{"formula": "glassy Zn0.66W0.2Ga0.14O1.47", "xc": "r²SCAN with HSE06's shift", "remark": "a learned potential made the glass", "refractive index at 633 nm": 1.981}
{"formula": "amorphous N37H31B18Si14 at 2.515 g/cm³", "xc": "r²SCAN with HSE06's shift", "remark": "a learned potential made the glass; this method failed a lab check: refractive index", "refractive index at 633 nm": 2.019}
{"formula": "glassy Zn0.55Ga0.25W0.2O1.53", "xc": "r²SCAN with HSE06's shift", "remark": "a learned potential made the glass", "refractive index at 633 nm": 1.956}
{"formula": "glassy Ga0.52Si0.28Ge0.2O1.74", "xc": "r²SCAN with HSE06's shift", "remark": "a learned potential made the glass", "refractive index at 633 nm": 1.713}
{"formula": "melt-quenched amorphous SiLaOx (Si:La = 93:7)", "xc": "r²SCAN with HSE06's shift", "remark": "a learned potential made the glass", "refractive index at 633 nm": 1.493}
{"formula": "glassy In0.59Ge0.21Hf0.14Sn0.06O1.71", "xc": "r²SCAN with HSE06's shift", "remark": "a learned potential made the glass", "refractive index at 633 nm": 2.031}
{"formula": "glassy Zn0.52Si0.3Ga0.12Al0.06O1.39", "xc": "r²SCAN with HSE06's shift", "remark": "a learned potential made the glass", "refractive index at 633 nm": 1.754}
{"formula": "glassy Si0.95Ti0.05Ox", "xc": "r²SCAN with HSE06's shift", "remark": "a learned potential made the glass", "refractive index at 633 nm": 1.487}